Computed values

Compound & Symmetry & System & Functional & Remark & Result \\
\hline
melt-quenched amorphous InGaZnO$_4$ (quench rate 3 K/ps) & - & In atom (bonded to 5 O; 3.74 Å from the defect) at an O vacancy holding one H (charge +1; as H on metal; the missing O was bonded to 3 Ga; nearest metals Ga at 1.6 Å, Ga at 2.1 Å, Ga at 2.7 Å, Ga at 2.8 Å and In at 3.3 Å) & r2SCAN & such values missed their lab check, which had only other elements; a learned potential made the glass; includes a lasting rearrangement of the glass & ¹¹⁵In quadrupolar coupling constant C_Q -242 MHz; η$_Q$ 0.32 \\
amorphous In-Ga-O with In:Ga = 1:5 & - & O atom (neighbours Ga at 1.87 Å (which has 4 O), Ga at 1.89 Å (4 O), In at 2.11 Å (5 O); 2.23 Å from the defect) at an O vacancy (charge 0; the missing O was bonded to 3 Ga; nearest metals Ga at 1.5 Å, Ga at 1.6 Å, Ga at 2.3 Å, In at 3.1 Å and Ga at 3.4 Å) & r²SCAN ΔSCF & not checked against measurements; a learned potential made the glass & ΔE$_B$(O 1s) with respect to the pristine-film O average 0.48 eV \\
BPSG dielectric containing three boron and two phosphorus atoms per 14 silicon atoms (represented by Si$_{28}$B$_6$P$_4$O$_{75}$) & - & reaction B-O + H2O → B-OH + H-O of one molecule with one B-O bond, lowest found in a search over such bonds & PBE0-D3(BJ) on r²SCAN+rVV10 geometries & the same calculation in r2SCAN+rVV10 missed its lab check on reaction energies; the glass is a bond-switching model & E(product) − E(empty glass) − E(free molecule) -0.85 eV \\
anion fragmentation (CoCl$_2$(NH$_2$)⁻ → CoCl$_2$ + NH$_2$⁻, gas phase) & - & - & ωB97M-V//ωB97X-D3(BJ) & not checked against measurements & dissociation energy (T = 0 K) 4.19 eV \\
electron-impact fragmentation of PHF$_2$ gas into the cation PHF⁺ and the atomic anion F⁻ & - & - & PBE0-D3(BJ)//ωB97X-D3(BJ) & not checked against measurements & thermodynamic threshold (T = 0 K) 11.33 eV \\
wurtzite AlN & P63mc & 300 K, relaxation-time approximation & PBEsol (partly with r²SCAN force constants) + Boltzmann transport (3- and 4-phonon and isotope scattering) & - & frequency at which the cumulative κ$_L$ reaches 10% of its total 1.6 THz; frequency at which the cumulative κ$_L$ reaches 50% of its total 5.2 THz; frequency at which the cumulative κ$_L$ reaches 90% of its total 10 THz \\
regular Si-O bond near the interface of orthorhombic Hf0.5Zr0.5O2(100) on amorphous SiO2 & - & 0.6 Å into the amorphous SiO2 from interface 1, total charge 0, reaction: among the atoms of Si-O + HF, a step that breaks Hf-O, Hf-O, Si-O, Si-F and O-H and forms Hf-O, Hf-O, Si-F, Si-O and O-H & HSE06 & one path at one site in one model; may include a change elsewhere in the stack; not checked against measurements & energy of the reaction-path starting point relative to the neutral site and HF at infinite separation -0.88 eV; final-state energy relative to the isolated neutral site and gas-phase HF 1.07 eV \\
the gas-phase dissociation ZnMe(hfac)⁺ → ZnMe⁺ + hfac & - & hfac: hexafluoroacetylacetonato & ωB97M-V//ωB97X-D3(BJ) & not checked against measurements & dissociation energy (T = 0 K) 2.20 eV \\
amorphous Ga$_2$O$_3$ & - & O atom (bonded to 3 Ga; 3.98 Å from the defect) at an O vacancy holding one H (charge -1; as H on metal; the missing O was bonded to 3 Ga; nearest metals Ga at 1.7 Å, Ga at 1.9 Å, Ga at 2.2 Å, Ga at 2.7 Å and Ga at 3.2 Å) & LAK on r²SCAN geometries & such values missed their lab check; a learned potential made the glass; metals trap two of the electrons, and in HSE06 such forms are almost never as stable as charge +1 & ¹⁷O quadrupolar coupling constant C_Q 4.17 MHz \\
monoclinic hafnium oxide & P2$_1$/c & sodium replacing hafnium, charge -2, spin 1/2, about C1 symmetry, nucleus: Hf with 7 O at 2.03 to 2.31 Å, 2.04 Å from the atom with the most spin & PBEsol on HSE06 geometries & this charge is never the stable one; the isotropic part lacks core polarization & isotropic hyperfine coupling constant of ¹⁷⁷Hf -17.3 MHz; axial part (A∥ − A$_{iso}$)/2 of the ¹⁷⁷Hf hyperfine tensor 1.39 MHz \\
gas-phase dipolar dissociation e⁻ + MnF → Mn⁺ + F⁻ + e⁻ & - & - & CCSD(T)//ωB97X-D3(BJ) & not checked against measurements & thermodynamic threshold (T = 0 K) 8.67 eV \\
reaction Mo((CH3)3CNH)((CH3)3CN)(NH)* → Mo((CH3)3CN)2(NH)* + H* on Mo/N-terminated β-Mo2N(001) & - & - & harmonic transition-state theory on optB88-vdW//rev-vdW-DF2 & the same calculation in rev-vdW-DF2 missed its lab check on barriers & log10(k$_f$/s⁻¹) at 200 °C 3.6; log10(k$_f$/s⁻¹) at 300 °C 5.3; log10(k$_f$/s⁻¹) at 400 °C 6.5; log10 of the reverse rate constant in s⁻¹ at 300 °C, per site at unit coverages 2.0 \\
Si dangling bond (backed by two Ge and one Si) with Al in place of the Si near the interface of HfO2/SiO2 on Si0.75Ge0.25(001) strained to Si & - & 0.6 Å into the Si0.75Ge0.25 from interface 4, the lower (001) face of Si0.75Ge0.25 against SiO2 & TASK & one site in one model; one charge is only metastable; the same calculation in HSE06 missed its lab check & energy of the 0/-1 transition level relative to the valence-band edge of Si$_{0.75}$Ge$_{0.25}$ 1.00 eV \\
disilicon dinitride oxide & Cmc2$_1$ & hydrogen in an interstitial position, charge +1, atom: O with 2 Si at 1.61 to 1.66 Å, 3.6 Å from the defect & r2SCAN & - & ground-state Bader charge of O -1.63 e; Bader charge difference Δq of O (defective minus pristine crystal) 0.01 e \\
bixbyite In2O3 & Ia-3 & interstitial F next to interstitial F, charge -1, spin 1/2, about C1 symmetry, nucleus: O with 4 In at 2.13 to 2.20 Å, 2.67 Å from the atom with the most spin & HSE06 & - & ¹⁷O principal hyperfine coupling constant (smallest in magnitude) 0.91 MHz; principal component of A(¹⁷O) with the second-largest magnitude 1.09 MHz; principal component of A(¹⁷O) with the largest absolute value -24.9 MHz; core contribution to the ¹⁷O Fermi contact term 7.13 MHz \\
bare CoSi2(111), ending in a Si-Co-Si trilayer & - & O atom (bonded to C; O-C 1.18 Å) of intact adsorbed CoCp(CO)2, coverage 0.91 per nm² & r²SCAN+rVV10 & partly dissociated, with a bond stretched by over 18% & height z (z = 0 at the top heavy atom of the adsorbate-free surface) 2.4 Å \\
Sn adatom on a free-standing 1H-MoS$_2$ monolayer with a V_S2 column vacancy (top and bottom S of the same column missing) & - & - & r²SCAN+rVV10 & this method missed its lab check; the top is a crossing of two electronic states & transition-state energy relative to the isolated atom, for passage through the sheet 0.72 eV; transition-state energy for passing through the sheet, relative to bulk Sn 4.11 eV; energy at the top of the pass-through path measured from the adatom state on the pristine monolayer 1.91 eV \\
Ru(NO$_3$)(H$_2$O)$_5$²⁺ (aq) & - & octahedral, doublet, ligand bound by 1 O; ligand, in any protonation state: nitrate & B3LYP-D4/C-PCM with 12 explicit outer waters & - & average Ru–O(ligand) bond length 2.050 Å; mean bond length ⟨Ru–O$_w$⟩ 2.054 Å; number of H-bonds donated by the solute to the outer waters 9; number of hydrogen bonds accepted from outer-sphere water molecules 3 \\
bare Ru(0001) & - & reaction Hf(NMe2)4 → C8H23HfN4* + H* (by C-H scission; Hf(NMe2)4 = tetrakis(dimethylamido)hafnium) at a full inhibitor layer of trichloro(propyl)silane (bound by Si(nPr)Cl3 → SiC3H7Cl* + 2 Cl*; 1.3 per nm²), 1.57 nm² cell, gas at 10 Pa & transition-state theory on rev-vdW-DF2//r²SCAN+rVV10 & not checked against measurements; assumes that the H is carried off; with estimated vibrations & common logarithm of the net per-site reaction rate in s⁻¹ at 150 °C, competition from other reactions ignored 4.1; common logarithm of the net per-site reaction rate in s⁻¹ at 250 °C, competition from other reactions ignored 3.4; common logarithm of the net per-site reaction rate in s⁻¹ at 350 °C, competition from other reactions ignored 1.9 \\
gaseous BeI & - & name: beryllium monoiodide & binary-encounter-Bethe (BEB) theory on Hartree-Fock orbitals with an ωB97M-V threshold & not checked against measurements & peak value of the total electron ionisation cross-section Q$_{ion}$ 7.77 Å²; peak position of the electron-impact ionization cross section 50 eV \\
ruthenium aluminide & Pm$\bar{3}$m & platinum diffusion by exchange with a vacancy, on Ru's site, paired with a vacancy of Ru, rich limits set by the pure elements or spontaneous vacancies, ignoring other compounds & RPBE on r²SCAN geometries & the same calculation in r2SCAN missed its lab check; diffusion in real samples may be far faster & diffusion activation energy at the equilibrium vacancy concentration under Ru-rich conditions 3.71 eV; diffusion activation energy at the equilibrium vacancy concentration under Al-rich conditions 2.44 eV \\
antipolar orthorhombic (Pbca) Hf0.5Zr0.5O2 with Y on 6.25% of the cation sites and compensating vacancies on 1.56% of the O sites & - & clamped to the polar phase's (001) plane at -2% biaxial strain, in its own lowest orientation, one quasi-random Hf15Zr15Y2O63 cell & PBEsol & not checked against measurements & relative energy (polar Pca2_1 film = 0) -39.3 meV per formula unit \\
Hg–Hg pair (neutral atoms, isolated) & - & lowest electronic state found, relative to the separate atoms & scalar-relativistic CCSD(T) & not checked against measurements & interatomic potential at 2.4 Å 1.231 eV; interatomic potential at 2.6 Å 0.533 eV; interatomic potential at 2.8 Å 0.219 eV; interatomic potential at 3 Å 0.074 eV \\
cuprite cuprous oxide & - & phosphorus replacing copper & HSE06 & - & most positive thermodynamically stable charge state 1 e; lowest stable charge state q -2 e \\
gaseous AlH2F⁺ & - & doublet, cation of: fluorodihydridoaluminium & ωB97X-D3(BJ) & - & harmonic vibrational frequency of mode 1 of 6 (ascending order) 203 cm^-1; harmonic vibrational frequency of mode 2 of 6 (ascending order) 395 cm^-1; harmonic vibrational frequency of mode 3 of 6 (ascending order) 447 cm^-1; harmonic vibrational frequency of mode 4 of 6 (ascending order) 765 cm^-1; harmonic vibrational frequency of mode 5 of 6 (ascending order) 947 cm^-1; harmonic vibrational frequency of mode 6 of 6 (ascending order) 2060 cm^-1 \\
neutral Ge atom interacting with a neutral Lu atom in vacuum & - & lowest electronic state found, head-on collision, by centre-of-mass energy & scalar-relativistic r²SCAN & not checked against measurements & apsis of the collision at 1 eV 1.947 Å; apsis of the collision at 3 eV 1.829 Å; apsis of the collision at 10 eV 1.623 Å; apsis of the collision at 30 eV 1.388 Å; apsis of the collision at 100 eV 1.120 Å; apsis of the collision at 300 eV 0.883 Å \\
dissociative electron capture by Ga(OAc) in the gas phase to form Ga⁻ and OAc & - & - & PBE0-D3(BJ)//ωB97X-D3(BJ) & not checked against measurements; an atom's spin-orbit lowering may be too small & thermodynamic threshold (T = 0 K) 4.18 eV \\
amorphous In-Ga-O with In:Ga = 3:1 & - & Ga atom (with a share of the trapped electrons; neighbours O at 1.91, 1.94 and 2.02 Å; nearest metal In at 2.91 Å; 1.58 Å from the defect) at an O vacancy (charge 0; the missing O was bonded to 2 In and 1 Ga; nearest metals Ga at 1.6 Å, In at 2.2 Å, In at 2.6 Å, Ga at 3.0 Å and In at 3.6 Å) & r2SCAN & a learned potential made the glass & sphere-projected s population difference for the same atom (defective minus defect-free) 0.12 \\
single F-for-O substitution in an amorphous oxide with cation composition In:Ga:Zn = 3:2:1 & - & at an O site originally bonded to Ga at 1.85 Å, Ga at 1.88 Å, In at 2.20 Å, Fermi level at the conduction band minimum, against ½F2 and ½O2 & HSE06 (relaxed in HSE06) & a learned potential made the glass; not checked against measurements; one site in one model & E$_{form}$, charge state +1 -0.68 eV; E$_{form}$, charge state -1 1.45 eV \\
the gas-phase ion-pair formation e⁻ + SnHF2 → SnF2⁺ + H⁻ + e⁻ & - & - & ωB97M-V//ωB97X-D3(BJ) & not checked against measurements & thermodynamic threshold (T = 0 K) 11.10 eV \\
perovskite-phase CaTiO$_3$ with Mg occupying 1 of the Ti sites and La occupying 2 of the Ca sites in 8 formula units & - & lowest arrangement found, stress-free, space group P1, pseudocubic axes a ≤ b ≤ c, single domain at 0 K and fixed strain & LDA & the same calculation in r2SCAN+rVV10 missed its lab check; the perovskite cell's tilts and polarity may come from its cation order; functionals disagree on how polar it is; the cell is polar, so this may be a frozen ferroelectric's response; r2SCAN+rVV10 overestimates undoped CaTiO3's permittivity & orientationally averaged static dielectric constant 111; ε$_s$ along a 121; static dielectric tensor component ε$_{bb}$ 140; c-axis static dielectric constant 72.3 \\
bare W(110) surface & - & methoxo(methyl)bis(methylcyclopentadienyl)hafnium adsorbed on a full inhibitor layer of pyridine (bound by pyridine → C5H4N* + ½ H2; 4.7 per nm²), 1.48 nm² cell, gas at 10 Pa & transition-state theory on optB88-vdW//r²SCAN+rVV10 & not checked against measurements; with estimated vibrations & log₁₀ of the equilibrium fractional surface coverage of the undissociated molecule at 250 °C, reactions excluded -7.3 \\